Computed values

| compound | symmetry | case | method | result |
|---|---|---|---|---|
| CsCl-type CoSi | Pm-3m | Au substituting for Co, 12.5% Au | mBEEF | average DOS within approximately ±0.4 eV of the Fermi level 0.509 states/eV per atom; spin polarization P close to the Fermi level -52.28 %; net μ_spin per cell 4.913 μB; largest on-site spin moment 0.904 μB |
| ScIrGa | P-62m | (10-10) surface, 6.1 Å film | PET-OMat-S (machine-learned potential) | surface energy σ 1.4 J/m^2 |
| GaMgNO | Pca2_1 | (100)-oriented surface, d_slab = 14.0 Å | r2SCAN meta-GGA | surface energy σ 1.7 J/m^2 |
| strontium germanide (Sr5Ge3) | I4/mcm | In on the Ge site (8-fold site), 1 in every 12 substituted | rVV10 | average DOS within approximately ±0.4 eV of the Fermi level 0.654 states/eV per atom |